Calculated properties

r²SCAN+DMFT at 600 K with a fixed double counting, paramagnetic run on Co3Fe3Si2 in R3m, #160 finished: paramagnet's gap by DMFT = 0.0 eV, largest instantaneous local moment along one axis by DMFT = 2.69 μB, paramagnet's largest lasting local moment along one axis by DMFT = 2.46 μB